DFT results

Q: What does r2SCAN+rVV10 give for antipolar orthorhombic (Pbca) ZrO2 with Gd on 6.25% of the cation sites and compensating vacancies on 1.56% of the O sites (clamped to the polar phase's (001) plane at -2% biaxial strain, in its own lowest orientation, one quasi-random Zr30Gd2O63 cell)?
A: The mean Bader charge of Gd is 2.19 e, the mean Bader charge of Zr is 2.68 e and the mean Bader charge of O is -1.35 e.

Task: estimate the r2SCAN+rVV10 result for HfO2 with the monoclinic P21/c structure, Gd acceptors on 6.25% of the cation sublattice, O-site vacancies (1.56%) providing charge compensation (εxx = εyy = -1% referred to the polar phase's (001) plane, this phase's own lowest-energy orientation, one SQS realization, Hf30Gd2O63).
Answer: mean Bader charge of Gd 2.19 e, mean Bader charge of Hf 2.71 e and mean Bader charge of O -1.36 e

Q: What does r2SCAN+rVV10 give for non-polar orthorhombic (Pbcn) Hf0.5Zr0.5O2 with Gd on 6.25% of the cation sites and Ta on 6.25% of the cation sites (stress-free, one quasi-random Hf14Zr14Gd2Ta2O64 cell)?
A: The mean Bader charge of Gd is 2.23 e, the mean Bader charge of Hf is 2.73 e, the mean Bader charge of Zr is 2.70 e, the mean Bader charge of Ta is 3.05 e and the mean Bader charge of O is -1.35 e.

Task: estimate the r2SCAN+rVV10 result for Hf0.5Zr0.5O2 with the monoclinic P21/c structure, Gd acceptors on 6.25% of the cation sublattice, O-site vacancies (1.56%) providing charge compensation (εxx = εyy = 0% referred to the polar phase's (001) plane, this phase's own lowest-energy orientation, one SQS realization, Hf15Zr15Gd2O63).
Answer: mean Bader charge of Gd 2.20 e, mean Bader charge of Hf 2.72 e, mean Bader charge of Zr 2.68 e and mean Bader charge of O -1.35 e